First-principles data

According to WC, Au3GaSn (P21/m) has a DOS within ~0.2 eV of E_F of 0.339 states/eV per atom.
According to DFT-PBEsol, a (10-10)-oriented surface of TaRu5 (P-62m, No. 189) (4.1 Å thin film) has a DOS within ~0.2 eV of E_F of 1.302 states/eV per atom.
According to hybrid DFT (HSE06), ZrAu2Al2 (P4/nmm) has a DOS within ~0.2 eV of E_F of 0.335 states/eV per atom.
According to hybrid DFT (HSE06), a (001)-oriented surface of Fe3PdNi6 (P21/m, No. 11) (8.2 Å thin film) has a DOS within ~0.2 eV of E_F of 0.239 states/eV per atom, a spin polarisation in the vicinity of the Fermi level of 2.34 % and a highest spin moment of any atom of 3.394 Bohr magnetons.
According to mBEEF, a (010)-oriented surface of In2AlN2P (Imm2, No. 44) (10.0 Å thin film) has a DOS within ~0.2 eV of E_F of 0.101 states/eV per atom.
According to DFT (r2SCAN), a (001)-oriented surface of Mg4YPt2 (P42/mnm, No. 136) (11.1 Å thin film) (remark: doubtful) has a DOS within ~0.2 eV of E_F of 0.499 states/eV per atom.
According to hybrid DFT (HSE06), the (001) surface of Zr6Zn5In (Immm) (6.5 Å film) has a DOS within ~0.2 eV of E_F of 0.692 states/eV per atom.
At the DFT (r2SCAN) level, Sc3AsS2 (P-3m1, No. 164) shows a DOS within ~0.2 eV of E_F of 0.446 states/eV per atom.